First-principles data

r²SCAN run on ScZrLiZn (space group P4mm) finished: ρ_0λ within the basal plane = 24.13 10⁻¹⁶ Ω m², ρλ along the c-axis = 24.05 10⁻¹⁶ Ω m²